Simulation summary

[optB88-vdW] 4H-Ag (P6₃/mmc) (remark: without LO-TO splitting): maximum zone-center phonon frequency (no LO-TO splitting) = 182 cm^-1